Computed values

lanthanum silver oxysulfide (LaAgOS) (P4/nmm), (100) slab, 8.1-Å-thick slab by HSE06@PBE -> calculated electronic band gap 2.28 eV
Al$_4$RuOs (C2/m), (100) slab, 12.5-Å-thick slab by DFT-PBEsol -> mean distance to the closest neighbouring atom 2.580 angstrom, distance between the top and bottom atomic planes of the slab 10.96 angstrom, minimum atomic pair distance r$_{min}$ 2.571 angstrom
manganese (Mn) (Fm$\bar{3}$m) by PET-OMat-S (machine-learned potential) -> bulk modulus B$_0$ 75 GPa [measured: Mn (I-43m): bulk modulus 118 GPa (293 K)]
MgZnSSe (R3m) by DFT-PBEsol -> unit-cell parameter a 3.984 angstrom, lattice parameter c 39.27 angstrom, ρ 3.704 g/cm3, mean distance to the closest neighbouring atom 2.406 angstrom, minimum atomic pair distance r$_{min}$ 2.324 angstrom